We ran DD-r²SCAN on a Ta_Hf center in HfO2 (Pca2_1) (total spin moment of 1 μB in the -2 charge state and 0 μB in the -3 charge state, with a metastable structure in the -3 charge state) (remark: one charge is never the lowest (negative U); such barriers missed their lab check, and real ones can be far lower) and found that its classical e⁻ capture barrier (CCD curve crossing, q_initial = -2) is 0.01 eV and its Marcus barrier for electron capture in charge state -2 is 0.01 eV.